Calculated properties

Calculations on the transition state of the gas-phase ligand exchange SiH2(CH3)(N(CH3)2) + BH3 → SiH3N(CH3)2 + BH2CH3 (via the spin-singlet route) with ωB97X-D3(BJ) yield an unsigned imaginary frequency νi of 184 cm-1, a Si–B bond length (additional bond between the reactants) of 2.39 angstrom, an order of the additional silicon-boron bond between the two reacting species from Mayer analysis of 0.25 and a net charge of the first reactant fragment from Hirshfeld population analysis of 0.21 e.

Calculations on gaseous SeCl(NH2) (name: amidochloroselenium) with G0W0@ωB97X-D3(BJ)//ωB97X-D3(BJ) yield an ionisation energy of occupied level 1, counted from the highest, degenerate levels grouped of 9.1 eV, an ionisation energy of occupied level 2, counted from the highest, degenerate levels grouped of 10.9 eV, an ionisation energy of occupied level 3, counted from the highest, degenerate levels grouped of 11.7 eV, an ionisation energy of occupied level 4, counted from the highest, degenerate levels grouped of 12.3 eV, an ionisation energy of occupied level 5, counted from the highest, degenerate levels grouped of 13.4 eV and an ionisation energy of occupied level 6, counted from the highest, degenerate levels grouped of 15.4 eV.

With ωB97M-V//ωB97X-D3(BJ), we obtain for gaseous Zr(NMe2)3(OSiH3) (name: tris(dimethylamido)(siloxo)zirconium) a N 2p contribution to the hole orbital after ionisation without geometry relaxation of 68 %, a H 1s contribution to the hole orbital after ionisation without geometry relaxation of 17 %, a Zr 4d contribution to the hole orbital after ionisation without geometry relaxation of 8 % and a root-mean-square (RMS) radius of the orbital from which the electron is removed in vertical ionization of 1.6 angstrom.

Calculations on an N atom (bonded to H, C and Si, and to Ta of the surface; one of 2 alike) of intact adsorbed SiH2(NHtBu)2 on bare cubic TaN(100), distorted (coverage 0.65 per nm²) with r2SCAN on r2SCAN+rVV10 geometries (remark: the thin slab distorts; the surface is metastable, as it has a lower form) yield a ground-state Bader charge of N of -1.53 e.